AgCu2Al2 (space group P4/mbm) by EAM (force field) → volume 15.5 Å³/atom